Simulation summary

* CaSnP4O12 (C2/c, no. 15): r²SCAN electric field gradient (EFG) V_zz at calcium nuclei 1.22 ×10²¹ V/m², EFG asymmetry parameter η at the Ca site 0.86, Ca quadrupolar coupling constant C_Q (absolute value) 1.20 MHz, highest nuclear quadrupole resonance frequency of calcium 0.238 MHz, electric field gradient (EFG) V_zz at tin nuclei -1.76 ×10²¹ V/m², EFG asymmetry parameter η at the Sn site 0.90
* Hf2Rh5GaB2 (P4/mbm, no. 127): r²SCAN electric field gradient (EFG) V_zz at hafnium nuclei 10.2 ×10²¹ V/m², EFG asymmetry parameter η at the Hf site 0.75, Hf quadrupolar coupling constant C_Q (absolute value) 835 MHz, highest nuclear quadrupole resonance frequency of hafnium 168 MHz, electric field gradient (EFG) V_zz at gallium nuclei 1.92 ×10²¹ V/m², EFG asymmetry parameter η at the Ga site 0.00
* SrSeBr (Cmce): r²SCAN+rVV10 electric field gradient (EFG) V_zz at strontium nuclei 2.53 ×10²¹ V/m², EFG asymmetry parameter η at the Sr site 0.59, Sr quadrupolar coupling constant C_Q (absolute value) 18.7 MHz, highest nuclear quadrupole resonance frequency of strontium 3.02 MHz, electric field gradient (EFG) V_zz at selenium nuclei 53.6 ×10²¹ V/m², EFG asymmetry parameter η at the Se site 0.22
* Sr2IrZn3Ga4 (P-4m2, no. 115): r²SCAN electric field gradient (EFG) V_zz at strontium nuclei 0.99 ×10²¹ V/m², EFG asymmetry parameter η at the Sr site 0.99, Sr quadrupolar coupling constant C_Q (absolute value) 7.30 MHz, highest nuclear quadrupole resonance frequency of strontium 1.11 MHz
* SrMg2Rh (Cmcm): r²SCAN electric field gradient (EFG) V_zz at strontium nuclei 6.50 ×10²¹ V/m², EFG asymmetry parameter η at the Sr site 0.83, Sr quadrupolar coupling constant C_Q (absolute value) 47.9 MHz, highest nuclear quadrupole resonance frequency of strontium 7.52 MHz, electric field gradient (EFG) V_zz at magnesium nuclei 1.46 ×10²¹ V/m², EFG asymmetry parameter η at the Mg site 0.44
* Y2Cr2C3 (C2/m, no. 12): r²SCAN electric field gradient (EFG) V_zz at yttrium nuclei 5.80 ×10²¹ V/m², EFG asymmetry parameter η at the Y site 0.64, electric field gradient (EFG) V_zz at chromium nuclei -7.32 ×10²¹ V/m², EFG asymmetry parameter η at the Cr site 0.31, Cr quadrupolar coupling constant C_Q (absolute value) 26.6 MHz, highest nuclear quadrupole resonance frequency of chromium 13.5 MHz
* La2CoTiO6 (P2_1/c, no. 14): r²SCAN+U electric field gradient (EFG) V_zz at lanthanum nuclei -10.9 ×10²¹ V/m², EFG asymmetry parameter η at the La site 0.34, La quadrupolar coupling constant C_Q (absolute value) 54.4 MHz, highest nuclear quadrupole resonance frequency of lanthanum 11.5 MHz, electric field gradient (EFG) V_zz at cobalt nuclei 10.4 ×10²¹ V/m², EFG asymmetry parameter η at the Co site 0.30
* thiospinel NiFe2S4: r²SCAN electric field gradient (EFG) V_zz at nickel nuclei -0.36 ×10²¹ V/m², EFG asymmetry parameter η at the Ni site 0.00, Ni quadrupolar coupling constant C_Q (absolute value) 1.41 MHz, highest nuclear quadrupole resonance frequency of nickel 0.704 MHz, electric field gradient (EFG) V_zz at iron nuclei -5.95 ×10²¹ V/m², EFG asymmetry parameter η at the Fe site 0.26
* AuGaTe3 (P-1, no. 2): r²SCAN+rVV10 electric field gradient (EFG) V_zz at gallium nuclei -4.46 ×10²¹ V/m², EFG asymmetry parameter η at the Ga site 0.44, Ga quadrupolar coupling constant C_Q (absolute value) 18.4 MHz, highest nuclear quadrupole resonance frequency of gallium 9.52 MHz
* C26H42Cl4N4O (P1, no. 1): r²SCAN+rVV10 electric field gradient (EFG) V_zz at oxygen nuclei -13.9 ×10²¹ V/m², EFG asymmetry parameter η at the O site 0.82, O quadrupolar coupling constant C_Q (absolute value) 8.58 MHz, highest nuclear quadrupole resonance frequency of oxygen 2.34 MHz
* Ni3TeO6 (R-3): r²SCAN+U electric field gradient (EFG) V_zz at nickel nuclei -2.23 ×10²¹ V/m², EFG asymmetry parameter η at the Ni site 0.92, Ni quadrupolar coupling constant C_Q (absolute value) 8.72 MHz, highest nuclear quadrupole resonance frequency of nickel 4.94 MHz
* V4AlC2 (Cmcm): r²SCAN electric field gradient (EFG) V_zz at aluminum nuclei -0.55 ×10²¹ V/m², EFG asymmetry parameter η at the Al site 0.70, Al quadrupolar coupling constant C_Q (absolute value) 1.95 MHz, highest nuclear quadrupole resonance frequency of aluminum 0.543 MHz, electric field gradient (EFG) V_zz at carbon nuclei -0.39 ×10²¹ V/m², EFG asymmetry parameter η at the C site 0.84